Calculated properties

| compound | system | theory | shortest bond from adsorbate C to surface Rh [Å] | C-H bond length within the adsorbate [Å] | C-O bond length within the adsorbate [Å] | O-H bond length within the adsorbate [Å] |
|---|---|---|---|---|---|---|
| CHOH adsorbed on Rh(111) with an F precoverage of 9.9 nm⁻² | slab cell with a surface area of 1.01 nm² | rev-vdW-DF2 | 2.12 | 1.12 | 1.28 | 1.07 |